Calculated properties

SiO2(101) (α-cristobalite, single SiOH: 4.9 nm⁻²), C atom (in C6H20HfLaN3O2; bonded to 3 H and N; one of 5 alike) of the adsorbed product of the step La-O-H* + Hf(NMe2)4 → La-O-Hf(NMe2)3* + HNMe2 (earlier: LaCp3 binds at O-H and loses Cp as CpH, then H2O replaces the grafted group's Cp with OH, releasing CpH (twice)), surface coverage 0.61 nm⁻² by PBEsol ΔSCF on r²SCAN+rVV10 geometries (remark: its lab check passed, but had no case like this; the product may have lower forms) => BE(C 1s) relative to E_vac of the surface prior to adsorption (single-line experimental calibration) 291.05 eV
amorphous Si3N4 surface with 4.3 NH2 and 4.3 NH groups per nm², C atom (bonded to 2 H and 2 C; one of 2 alike) of intact adsorbed butanal, surface coverage 0.86 nm⁻² by r²SCAN ΔSCF on r²SCAN+rVV10 geometries (remark: its lab check passed, but had no case like this; one small patch, and a learned potential made the glass; the surface is metastable, as it has a lower form; at best metastable, as a reacted form is lower) => BE(C 1s) relative to E_vac of the surface prior to adsorption (single-line experimental calibration) 289.54 eV
bare α-Al2O3 (0001) substrate, C atom (in C2H5; bonded to 2 H and C, and to Al of the surface; one of 2 alike) of reacted AlEt3 (split into C2H5Al (on O) and 2 × C2H5 (on Al)), surface coverage 0.73 nm⁻² by HSE06 ΔSCF on r²SCAN+rVV10 geometries (remark: its lab check passed, but had no case like this; other products may be lower) => BE(C 1s) relative to E_vac of the surface prior to adsorption (single-line experimental calibration) 287.59 eV
adsorbate-free Mo (110) facet, C atom (in C3H7Si; bonded to 2 H, C and Si) of reacted Si(nPr)Cl3 (split into C3H7Si (on Mo) and 3 × Cl (on Mo)), surface coverage 0.89 nm⁻² by r²SCAN ΔSCF on r²SCAN+rVV10 geometries (remark: its lab check passed, but had no case like this; other products may be lower) => carbon 1s electron binding energy below the Fermi level after calibration against a single experimental peak 283.82 eV